Computed values

In₂Ga₄P₅As (space group #8), -2.4% axial strain in the [100] direction | HSE06@PBE | theoretical E_g^dir 1.491 eV